Simulation summary

Within PBEsol on HSE06 geometries, a pair made of a Zr atom occupying a Hf lattice site and a La atom occupying a Hf lattice site in ferroelectric orthorhombic HfO<sub>2</sub> (charge 0, spin 1/2, about C1 symmetry, nucleus: Hf with 7 O at 2.02 to 2.25 Å, 2.1 Å from the atom with the most spin) (remark: a lower, rearranged state exists; the electron may be partly the host's own; the isotropic part lacks core polarization) is found to have a ¹⁷⁷Hf Fermi contact hyperfine interaction of -16.9 MHz and a dipolar ¹⁷⁷Hf hyperfine coupling constant T (A∥ = a<sub>iso</sub> + 2T) of -0.71 MHz.